1. Ni3Sn-type La3Al [P63/mmc]: r²SCAN G 21 GPa, Young modulus 52 GPa
2. ErFeAl [Amm2, No. 38]: r²SCAN cell volume per atom 17.9 A^3/atom
3. Zn3BeS4 [I-42m, No. 121], wavelength: 355, thickness: 2000, diameter: 50, bias: 3, gap: HSE06, bands: semilocal: a photodiode's simulation (drift-diffusion, with HSE06's gap and AMSET on r2SCAN's bands) QE (λ = 355 nm) 0.00 %, product of 3 dB bandwidth and QE 0.00 GHz
4. La3SnC [Pm-3m, No. 221]: Ziman's formula (on r2SCAN's electron-phonon coupling, with PBEsol's spin-orbit correction) r2SCAN phonon-limited temperature coefficient of resistivity α at 300 K with any correction for spin-orbit coupling 0.362 % per K
5. Ni2V4O9 [Cc]: HSE06 site magnetic moment (max.) 1.67 Bohr magnetons, saturation magnetization 0.16 T, E(lowest non-FM order) − E(FM) -20 meV per magnetic atom
6. Zr2BS MAX phase: r²SCAN magnetic moment per atom 0.00 Bohr magnetons per atom
7. La6MoO12 [R-3, No. 148]: HSE06 theoretical smallest valence-to-conduction band separation at the same k-point 3.72 eV
8. Rb2PtS2 [Immm]: DD-r2SCANH with spin-orbit coupling offset of the lowest direct gap above the band gap computed with DD-r²SCANH 0.62 eV
9. ScInSn [Cmcm, No. 63]: r²SCAN bulk elastic modulus 68 GPa
10. gamma-Sr2GeSe4: r2SCAN+rVV10 κ_lat along the a axis at 300 K from the phonon Boltzmann equation in r2SCAN 0.60 W/(m·K), lattice contribution to the thermal conductivity along b at 300 K (Boltzmann transport, r2SCAN meta-GGA) 0.59 W/(m·K), r2SCAN BTE lattice thermal conductivity along c at 300 K 0.64 W/(m·K), phonon mean free path at 50% cumulative lattice thermal conductivity at 300 K (BTE, r2SCAN) 5.9 nm, r2SCAN-BTE orientationally averaged lattice thermal conductivity at 300 K in the isotopically pure limit 0.63 W/(m·K), four-phonon contribution to the total scattering rate of heat-carrying phonons at 300 K (BTE, r2SCAN) 18.0 %
11. γ-Y2Si2O7 [P21/c], (010) surface: r²SCAN VBM depth below vacuum 6.67 eV
12. Sc3S4 [I4/mmm, No. 139]: r²SCAN density 3.17 g/cm³, E_compound − E_competing phases 49 meV atom⁻¹, cohesive energy Ec 5.58 eV/atom, electronic density of states at the Fermi level N(EF) 0.26 per eV per atom
13. ScO2 [C2/m, No. 12]: r²SCAN total (electronic + ionic) dielectric constant 12.6
14. (100)-oriented LuCu4Al8 surface [I4/mmm, No. 139]: r²SCAN γ_surf 1.09 J/m^2
15. (10-10)-oriented TaAl5 surface [P6_322, No. 182]: r2SCAN+rVV10 workfunction 4.17 eV
16. BaZrTe3 [Pnma, No. 62]: HSE06 heat of formation -1.44 eV/atom